* Hg$_2$Zn$_3$Se$_4$Te (#160), -0.5% (0001) biaxial strain: SevenNet-l3i5+D3(BJ) (machine-learned potential) (remark: without LO-TO splitting) highest zone-center phonon 218 cm⁻¹
* ordered Mg$_{0.5}$Zn$_{0.5}$Se (#31): PBEsol (remark: without LO-TO splitting) highest zone-center phonon 310 cm⁻¹